DFT results

r2SCAN gives YTiN in Cmm2, no. 35 a max. atomic moment of 0.44 μB, a spontaneous magnetization of 0.02 T, an absolute value of the spin polarization at EF of 4 % and a lowest energy among non-FM spin configurations, referenced to FM of -110 meV per magnetic atom. r2SCAN gives the LuMn₄C₄ (100) surface in I4/m, no. 87 a workfunction of 3.1 eV. r²SCAN+rVV10 predicts that BaSc2(SeO3)4 in P-1 has a shear modulus μ of 24 GPa and a Young's modulus (Y) of 62 GPa. r2SCAN predicts that KClO₃ in P4̄m2, no. 115 has a D_calc of 2.28 g/cc, a decomposition energy (negative if stable) of 113 meV/atom and an atomisation energy per atom of 2.93 eV atom⁻¹. In experiments on KClO3 (monoclinic, P21/m), the density is 2.32 g/cm³. r²SCAN+rVV10 predicts that Cs₁₂GaGe₄NbS₁₈ in Cm, no. 8 has a volume of 34 A^3/atom. r2SCAN gives Ta6GeBi in P4/nmm a formation energy per atom of -0.1 eV atom⁻¹. PBEsol predicts that ThCoSn in P-62m has a D_calc of 11.13 g/cc, a decomposition energy (negative if stable) of -69 meV/atom and a Fermi-level density of states of 0.28 per eV per atom. r²SCAN+U gives Li16Cu8V7O28(PO4) in P1 a calculated VBM–CBM gap of 1.4 eV.